The reaction H* + H* → H2(g) (recombinative desorption) at the two atoms of the upper terrace's last dimer (Si-H and Si-H) on otherwise bare Si(001)-2×1 surface with rebonded SB-type steps (4.73 nm² simulation cell) was studied in RPBE//r2SCAN+rVV10 (remark: r2SCAN+rVV10 missed its lab check on barriers; the steps were kept buckled, though a level form with spins is lower in some methods), where its activation barrier equals 2.27 eV and its reverse barrier (from the adsorbed products) equals 0.64 eV.
Within r2SCAN+rVV10, the etch step (*O)3Si(OH) + HF(g) + H2O(g) → (*O)3SiF + H2O(g) + H2O(g) (HF replacing OH, with H2O as the proton's relay) on a-SiO2 with a free-OH surface coverage of 1.4 groups/nm² (Si center with Si-O distances of 1.62, 1.64, 1.64 and 1.66 Å before reaction, 1.62 Å bond cleaved, 1.45 nm² simulation cell) (remark: this method missed its lab check on barriers; a lower adsorbed state, with the proton already passed, may exist; one patch of a glass that a learned potential made; one site of one small amorphous model; other bonds change too; the surface is metastable, as it has a lower form) is found to have an activation barrier (from the adsorbed state) of 0.69 eV.